Calculated properties

Q: What does DFT-PBE give for gadolinium telluride (GdTe) (space group Pm-3m)?
A: The formation energy is -1.29 eV per atom.

Q: What does r²SCAN+rVV10 give for TlVF3 (space group P63/mmc)?
A: The formation energy is -2.62 eV per atom.

Q: What does DFT-r2SCAN give for Li10Cu2BN5 (space group R-3m)?
A: The formation energy is -0.55 eV per atom.

Q: What does DFT-r2SCAN give for sodium manganese chloride (Na2MnCl4) (space group Pbam)?
A: The formation energy is -1.89 eV per atom.

Task: estimate the DFT-r2SCAN result for Zr4AlSi (space group P4/mcc).
Answer: formation energy -0.59 eV per atom

Task: estimate the r²SCAN+rVV10 result for NiBi2 intermetallic (space group P2_1/m).
Answer: formation energy 0.04 eV per atom

Task: estimate the DFT-r2SCAN result for hafnium iron germanide (HfFe2Ge2) (space group I4/mmm).
Answer: formation energy -0.25 eV per atom

Task: estimate the DFT-r2SCAN result for SrBeSiO4 (space group P6_3).
Answer: formation energy -3.19 eV per atom

Task: estimate the DFT-r2SCAN result for barium palladium phosphide (Ba8PdP) (space group P-6m2).
Answer: formation energy -0.41 eV per atom

Task: estimate the DFT-r2SCAN result for magnesium thorium fluoride (MgThF6) (space group R-3).
Answer: formation energy -4.13 eV per atom

Task: estimate the DFT-HSE06 result for potassium copper aluminum fluoride (K4Cu4AlF15) (space group Pm).
Answer: formation energy -2.55 eV per atom

Q: What does DFT-r2SCAN give for LaLu3O6 (space group P21/m)?
A: The formation energy is -3.75 eV per atom.

Q: What does DFT-r2SCAN give for SrTeO3 (space group P213)?
A: The formation energy is -2.07 eV per atom.

Task: estimate the DFT-r2SCAN result for uranium copper silicide (UCuSi) (space group P6_3/mmc).
Answer: formation energy -0.35 eV per atom

Q: What does r²SCAN+rVV10 give for barium mercury selenide (BaHgSe2) (space group Pnnm)?
A: The formation energy is -1.31 eV per atom.

Task: estimate the r²SCAN+rVV10 result for Sr2SbI (space group R3m).
Answer: formation energy -1.52 eV per atom